Compound	Symmetry	Functional	Remark	Elastic constant C44 [GPa]	observed
α-quartz SiO2	P3_221	PET-OMat-S (machine-learned potential)	doubtful: the cell is unstable against strain in DFT	55.28	C44 = 58.2 GPa (α-quartz, single crystal, constant electric field)